Computed values

transition-state theory on r2SCAN+rVV10 predicts that (1,3-cyclohexadiene)(p-cymene)ruthenium adsorbed on a full inhibitor layer of bis(dimethylamino)dimethylsilane (bound by SiMe2(NMe2)2 + H* → SiC4H12N* + C2H7N; 0.7 per nm²) on methylated amorphous SiO2 (a model of SiOCH), with 2.8 Si-CH3 and 1.4 OH per nm² (1.45 nm² cell) (remark: not checked against measurements; one patch of a glass that a learned potential made; the slab may have a lower form; with estimated vibrations) has an activation energy for molecular desorption from the Arrhenius equation at 250 °C of 0.72 eV, a log10 of the pre-exponential factor for molecular desorption in s⁻¹ at 250 °C of 18.9, a log10[k_des,mol (s⁻¹)] at 150 °C of 10.3, a log10[k_des,mol (s⁻¹)] at 250 °C of 12.0 and a log10[k_des,mol (s⁻¹)] at 350 °C of 13.1.
transition-state theory on rev-vdW-DF2//r2SCAN+rVV10 predicts that dicarbonyl(cyclopentadienyl)(ethyl)ruthenium adsorbed on a full inhibitor layer of acetic acid (bound by AcOH + NH2* → C2H3O2* + NH3; 4.3 per nm²) on a-Si3N4 slab terminated by NH2 (4.3 nm⁻²) and NH (4.3 nm⁻²) (cell footprint 1.16 nm²) (remark: not checked against measurements; one patch of a glass that a learned potential made; the slab has a lower form; with estimated vibrations) has an activation energy for molecular desorption from the Arrhenius equation at 250 °C of 0.61 eV, a log10[k_des,mol (s⁻¹)] at 150 °C of 10.6, a log10[k_des,mol (s⁻¹)] at 250 °C of 12.0 and a log10[k_des,mol (s⁻¹)] at 350 °C of 13.0.